DFT results

At the transition-state theory with Eckart tunneling on PW6B95-D3(BJ)//ωB97X-D3(BJ) level, the gas-phase reaction C6H5NH2 + Si(OH)(OSiH3)3 → H2O + Si(OSiH3)3(NHC6H5) (second reactant: a molecular model of a lone silanol; surface modeled: silica) (remark: not checked against measurements) shows a decadic logarithm of the reaction rate constant in cm³ per molecule per second at 100 °C in the high-pressure limit of -33.8, a decadic logarithm of the reaction rate constant in cm³ per molecule per second at 200 °C in the high-pressure limit of -30.5, a decadic logarithm of the reaction rate constant in cm³ per molecule per second at 300 °C in the high-pressure limit of -28.2 and a decadic logarithm of the reaction rate constant in cm³ per molecule per second at 400 °C in the high-pressure limit of -26.6. According to ωB97M-V//r²SCAN+rVV10, the reaction SiPh(OMe)3 → SiPh(OMe)2* + OMe* (SiPh(OMe)3 = trimethoxy(phenyl)silane) on non-crystalline HfO2 with 6.7 surface OH groups per square nanometer (1.19 nm² supercell) (remark: r2SCAN+rVV10 missed its lab check on barriers; a lower path may exist; a proton moves first, over the path's highest saddle; includes a surface proton's move; one patch of a glass that a learned potential made; other bonds change too) has a transition-state energy relative to the adsorbed state of 0.04 eV. At the transition-state theory on optB88-vdW//r²SCAN+rVV10 (no better than guessing on published processes) level, the initial uptake of MoO2Cl2 after the inhibitor 3-hexyne (100 Pa; a layer with a one-molecule gap in each cell wherever it stays) on clean Mo(110) surface versus an a-TiO2 surface with 4.1 OH groups per nm² (precursor pressure at the surface 10 Pa) (remark: r2SCAN+rVV10 missed its lab check on sticking probabilities; first steps on ideal surfaces, not a film's selectivity; one patch of a glass that a learned potential made; this approach missed its lab check on selectivity; uptake on Mo(110) may be too high; uptake on TiO2 is rough) shows a log10[uptake rate on Mo(110) / uptake rate on TiO2] at 250 °C of 0.0, a log10[uptake rate on Mo(110) / uptake rate on TiO2] at 400 °C of 0.0 and a log10[uptake rate on Mo(110) / uptake rate on TiO2] at 550 °C of 0.3. At the LAK with a full core hole on r²SCAN geometries level, an O atom (neighbours Ga at 1.86 Å (which has 4 O), Zn at 1.93 Å (4 O), In at 2.28 Å (5 O), In at 2.63 Å (4 O); 2.73 Å from the defect) at an O vacancy (charge 0; the missing O was bonded to 2 In and 2 Zn; nearest metals In at 1.8 Å, In at 2.2 Å, Zn at 2.4 Å, Zn at 3.0 Å and Zn at 3.4 Å) in amorphous In-Ga-Zn oxide (In:Ga:Zn = 1:1:4) (1 eV broadening, energy scale calibrated to ZnO's measured peak) (remark: not checked against measurements; a learned potential made the glass; it may ionize in a larger cell) shows an oxygen K-edge photoabsorption cross section at peak 1 of 2 of 1.15 Mb and an O K-edge XANES peak height (absolute cross section, 2nd of 2 peaks) of 0.37 Mb. According to r2SCAN meta-GGA, wurtzite AlN doped with 33.3% Gd on the cation sites ((0001) film, +1% biaxial strain, one Al32Gd16N48 SQS) (remark: the same calculation in r2SCAN+rVV10 missed its lab check) has a thickness-extensional coupling factor squared, k_t² of 11.4 %. At the r²SCAN+rVV10 with PBEsol's Born charges and ε∞ level, Ca-doped rutile TiO2 with 1 Ca replacing Ti and 1 O vacancy per 12 formula units (lowest arrangement found, stress-free, space group Pm, the ideal rutile cell's axes a ≤ b, single domain at 0 K and fixed strain) (remark: this method missed its lab check; the rutile cell is partly reconstructed; the rutile cell can't hold a distortion that may lower it; a very soft mode makes the permittivity uncertain along one axis; functionals disagree on whether it's polar; the cell is polar, so this may be a frozen ferroelectric's response; undoped rutile TiO2 comes out much too soft) shows an orientationally averaged static dielectric constant of 215, a static dielectric constant ε_0 in the a direction of 112, a b-axis static dielectric constant of 112 and a static ε_r along c of 422. At the RPBE level, Mo/Ru(2 ML)/Cu(111) (single adatom, pseudomorphic film) (remark: not checked against measurements; the adatom is partly embedded, or the surface buckles under it; probably depends on the cell's size; the added element's arrangement is assumed) shows a lowest hopping diffusion barrier of 1.145 eV and an activation barrier for atomic exchange between the adatom and the surface layer of 1.320 eV. According to r²SCAN+rVV10 with PBEsol's Born charges and ε∞, anatase-phase TiO2 in which 1 Ga and 1 P replace Ti atoms in a cell of 8 formula units (lowest-energy configuration found, relaxed to zero stress, space group P1, parent anatase axes with a ≤ b, single domain at 0 K and constant strain) (remark: this method missed its lab check) has a secant permittivity along b between ±1 MV/cm of 34.8, an induced polarisation along the b axis at 1 MV/cm, in the stiffer sense of 2.98 μC/cm2, a volumetric capacitive energy density at 1 MV cm⁻¹ along b, for the field sign giving the smaller induced polarization of 1.49 J/cm³, an induced dipole moment per unit volume at 1 MV/cm along the dielectrically softer sense of b of 3.01 μC/cm2 and a volumetric capacitive energy density at 1 MV cm⁻¹ along b, for the field sign giving the larger induced polarization of 1.50 J/cm³. According to r2SCAN meta-GGA, H bound to the V vacancy in VC (space group #225) (H adjacent to 5 V, with C of the host shifted off the regular lattice sites) (remark: run without spin, though r2SCAN would give the crystal moments) has a q_Bader(H) of -0.58 e and a H Bader volume of 6.4 Å^3. According to PBEsol ΔSCF on r²SCAN geometries, an Au atom occupying an In lattice site in bixbyite In2O3 (charge +2, on the In site with 6 O at 2.18 Å, atom: O with 1 Au at 2.03 Å and 3 In at 2.23 to 2.29 Å, 2.0 Å from the defect) (remark: such values missed their lab check) has an O 1s core-electron binding energy shift (ΔCEBE) relative to the pristine lattice of 1.30 eV. At the PBE0-D3(BJ)//ωB97M-V level, the gas-phase reaction Nb(NtBu)(NEt2)3 + SiH4 → Nb(NtBu)H(NEt2)2 + SiH3(NEt2) (remark: not checked against measurements; the saddle lies below the separated products; a lower saddle may have been missed) shows a single-step enthalpy of the transition state relative to separated reactants at 298 K of 41.6 kJ/mol. According to scalar-relativistic r²SCAN, an isolated pair of neutral Cs and Hf atoms (lowest electronic state found, relative to the separate atoms) (remark: not checked against measurements; lacks spin-orbit coupling, which matters here) has a pair potential V(r) at r = 1.2 Å of 137.7 eV, a pair potential V(r) at r = 1.3 Å of 94.50 eV, a pair potential V(r) at r = 1.4 Å of 64.83 eV, a pair potential V(r) at r = 1.5 Å of 44.81 eV, a pair potential V(r) at r = 1.6 Å of 31.13 eV and a pair potential V(r) at r = 1.8 Å of 14.73 eV. At the DFT (PBEsol) level, the Σ99 (557)[1-10] symmetric tilt grain boundary in rock-salt TiN (remark: not checked against measurements) shows a work of separation, W_sep of 4.20 J/m². At the ωB97X-D3(BJ) level, the gas-phase reaction Si(CH3)2(N(CH3)2)2 + Si(OH)(CH3)(OSiH3)2 → Si(CH3)(OSiH3)2(OSi(CH3)2(N(CH3)2)) + HN(CH3)2 (second reactant: a molecular model of a silanol beside a methyl; surface modeled: a low-k organosilicate) shows a length of the new silicon–oxygen bond in the first reaction product of 1.65 angstrom, a first-product Mayer bond order for the newly created Si–O bond of 1.10, a Hirshfeld partial charge on Si at the reaction center of the first product of 0.47 e, a r_H–N (new bond in product 2) of 1.01 angstrom and a BO_Mayer(H–N) of the new bond in product 2 of 0.98. At the RPBE//rev-vdW-DF2 level, HCN* → CN* + H* on Ir(211) shows a transition-state energy relative to the adsorbed reactant of 0.81 eV and an E_a,app (from the gas-phase reactant) of -0.61 eV. At the DFT (PBEsol) level, TiO2:Si (rutile, 1 Si_Ti in 8 f.u.) (monoclinic Cm structure, (110) film constrained to the MoO2 lattice, directions refer to the ideal rutile cell, taking a ≤ b) (remark: the same calculation in PBEsol on the r2SCAN+rVV10 structure missed its lab check; for one orientation of the dopants) shows an ion-clamped dielectric constant in the a direction of 5.98, an ε_∞ along b of 5.98 and an electronic (ion-clamped) permittivity along c of 7.65. At the r2SCAN meta-GGA level, an O atom (bonded to 1 In and 2 Ga; 3.97 Å from the defect) (the lower in coupling of 2 such) at interstitial H (charge +1; as a hydroxyl; nearest metals Zn at 2.3 Å, Zn at 2.4 Å, In at 2.5 Å, Ga at 2.7 Å and Ga at 3.4 Å) in reduced-density amorphous InGaZnO4 (ρ = 5.53 g cm⁻³) (remark: such values missed their lab check; a learned potential made the glass) shows a C_Q (e²qQ/h) of ¹⁷O of 5.45 MHz and an electric-field-gradient (EFG) asymmetry η of 0.23. At the RPBE//rev-vdW-DF2 level, the step in which adsorbed ScCl2 and adsorbed H react to give adsorbed ScCl and adsorbed HCl on Al/Sc-terminated Al3Sc(111) (remark: this method puts whole depositions too far uphill) shows a reaction energy with each species adsorbed separately of 2.52 eV. According to RPBE//rev-vdW-DF2, the reaction COOH* → CO2* + H* on Mo(110) has a transition-state energy relative to the adsorbed reactant of 0.82 eV. According to r²SCAN molecular dynamics, the recoil ejection of Si(CH3) from the surface of Si(111), with one CH3 on each top Si atom (T = 0 K, supercell area 1.15 nm², one trajectory following a 8.971 eV outward normal recoil of the whole Si(CH3) species, with its Si atom 2.30 Å deeper than the topmost atom and 3 Si–Si bonds to the surface) has an outward normal displacement Δz of Si(CH3) at 120.76 fs of 3.51 angstrom and an outward normal displacement Δz of Si(CH3) at 152.26 fs of 4.02 angstrom. According to PW6B95-D3(BJ)//ωB97X-D3(BJ), the product complex of the gas-phase abstraction Pt(CH3)2(cod) + OH → Pt(CH2)(CH3)(cod) + H2O (doublet; cod: 1,5-cyclooctadiene) (remark: not checked against measurements) has a H − H(separated reactants) at 298 K of -108.6 kJ/mol. According to r²SCAN+rVV10, polar orthorhombic (Pca21) ZrO2 with Ba on 3.12% of the cation sites and compensating vacancies on 1.56% of the O sites ((001) film at -3% biaxial strain, one quasi-random Zr31BaO63 cell, uniform polarization reversal with oxygen crossing the cation planes, through Pbcm) (remark: this method missed its lab check; real films switch at far lower fields) has an intrinsic coercive field from the maximum slope of the switching path, forward of 16.8 MV/cm and an intrinsic E_c from the steepest slope of the path (backward) of 15.0 MV/cm. According to HSE06 on r²SCAN geometries, an O atom (bonded to 2 In and 2 Ga at 1.98 to 2.19 Å) in amorphous In-Ga-Zn oxide (In:Ga:Zn = 3:2:1) (defect-free, quenched sample 1) (remark: such values missed their lab check; a learned potential made the glass) has a C_Q (e²qQ/h) of ¹⁷O of 3.43 MHz. At the r2SCAN meta-GGA level, the Σ75 (7-51)[11-2] symmetric tilt grain boundary in diamond-cubic C shows a radius of the largest empty sphere, measured to the nearest atom center of 1.78 angstrom. According to TASK, defect complex of an oxygen vacancy and an added sulfur atom near the a-Al2O3/a-InGaZnO4 heterointerface (within non-crystalline Al2O3, 0.4 Å from interface no. 2) (remark: one site in one model; a metastable level in HSE06; the defect moves or rebonds away from this site; includes a wider rearrangement of the stack; its depth differs with its charge; the same calculation in HSE06 missed its lab check) has a trap energy E_T − E_V for the +4/+3 transition, with respect to the a-InGaZnO4 valence band of 1.04 eV. According to PBE0-D3(BJ), the gas-phase reaction BH2(NHtBu) → BH + tBuNH2 (remark: not checked against measurements; the saddle lies below the separated products) has a one-step enthalpic barrier at 298 K of 429.2 kJ/mol and a one-step activation entropy at 298 K and 1 bar of 7 J/(mol K). At the HISS level, an undercoordinated C site (three Si neighbors, one dangling bond) to which H has been added near the boundary between SiO2 and 4H-SiC(11-20) (0.9 Å from interface 1, 4H-SiC side) (remark: one site in one model; a lower structure may be missing; the same calculation in HSE06 missed its lab check) shows a reaction energy of defect passivation against molecular H2, with the Fermi level half the band gap above the 4H-SiC valence band edge (positive if endothermic, negative if exothermic) of -2.23 eV. According to r²SCAN ΔSCF on r²SCAN+rVV10 geometries, fluorinated anatase TiO2(101), with 5.2 terminal F and 5.2 bridging F per nm² (remark: its lab check passed, but had no case like this; its calibration, in a metal, may not carry over) has a Ti 2p3/2 core ionization energy at an interior site around 8 Å deep (from the vacuum level, calibrated to one experimental peak) of 465.16 eV. According to optB88-vdW//rev-vdW-DF2, CH3N(CH3)CHCH(CH3)O on Ni/Si-terminated NiSi(111) (remark: the same calculation in rev-vdW-DF2 missed its lab check) has a ΔE_f [CH4(g)/H2O(g)/NH3(g)/H2(g) reference] of 2.53 eV. According to r2SCAN meta-GGA, Rh (space group Fm-3m) (under a constant hydrostatic pressure of 8 GPa, in tension along [111], other stresses relaxed, stress and strain counted from the hydrostatic state) (remark: run without spin, though a magnetic state lies lower at the highest stress; past the first instability in r2SCAN) has a tensile stress (true) at 25% extension of 46.3 GPa and a tensile stress (true) at 27.5% extension of 45.3 GPa. According to RPBE at r²SCAN's lattice, C on Si's site next to interstitial K in α-quartz SiO2 (space group P3221) (charge 0, C1 symmetry, local vibrational mode: the 3rd highest of 3, in a phonon gap) (remark: its lab check passed, but had no case like this; may lie within the host's longitudinal optical band) has a mode frequency (harmonic) of 862 cm-1. According to r²SCAN with semicore states, an O atom (bonded to 3 In and 1 Zn at 2.06 to 2.20 Å) in a-In–Ga–Zn–O with cation ratio In:Ga:Zn = 4:2:3 (non-defective cell, melt-quench realization 5) (remark: such values missed their lab check; a learned potential made the glass) has a C_Q (e²qQ/h) of ¹⁷O of -1.05 MHz.